Computed values

amorphous InGaZnO4 surface with an OH density of 6.9 nm⁻², (dimethylamino)trimethylsilane adsorbed, lateral cell area: 1.16 nm²
functional: transition-state theory on optB88-vdW//r²SCAN+rVV10
remark: not checked against measurements; one patch of a glass that a learned potential made; the slab has a lower form
Arrhenius activation energy of molecular desorption (250 °C): 1.07 eV
log10 of the rate constant of molecular desorption in s⁻¹ (150 °C): 6.6
log10 of the rate constant of molecular desorption in s⁻¹ (250 °C): 9.0
log10 of the rate constant of molecular desorption in s⁻¹ (350 °C): 10.6
log10 of the rate constant of molecular desorption in s⁻¹ (450 °C): 11.8

reaction cyclo[CH(SiI3)CHCHCHCH]* → cyclo[CH(SiI2)CHCHCHCH]* + I* on Si-terminated CoSi2(111)
functional: rev-vdW-DF2
remark: this method missed its lab check
activation barrier from the adsorbed reactant: 0.69 eV
energy of the transition state relative to the gas-phase reactant: -0.45 eV

carbon-doped oxide (SiCOH) with one CH3 per Si (amorphous Si22C22O33H66 model), reaction Si-CH3 + HCl → Si-Cl + CH4 of one molecule with one Si-CH3 bond, scissile bond of 1.84 Å chosen to give a low-energy transition structure, attacked Si center bearing 3 O and 1 C, departing C bearing 3 H and 1 Si, angled 111°, 111° and 112° from that bond
functional: transition-state theory on r²SCAN+rVV10
remark: not checked against measurements; the glass is a bond-switching model; no tunnelling or back reaction
log10 of the prefactor in s⁻¹ (including the zero-point term, 25 °C): 11.9
log10 of the rate constant in s⁻¹ (once the molecule is beside the bond, 400 °C): -0.5
log10 of the rate per bond in s⁻¹ (in equilibrium with the gas at 1 bar, 400 °C): -3.9
log10 of the prefactor in s⁻¹ (including the zero-point term, 400 °C): 12.1
log10 of the rate constant in s⁻¹ (once the molecule is beside the bond, 900 °C): 4.9
log10 of the rate per bond in s⁻¹ (in equilibrium with the gas at 1 bar, 900 °C): 0.3

Na/Sc co-substituted wurtzite ZnO with cation-site fractions of 4.17% Na and 4.17% Sc, σ = 0, single SQS configuration, Zn44Na2Sc2O48
functional: r²SCAN
remark: not checked against measurements
longitudinal sound speed along c at open circuit: 6.28 km/s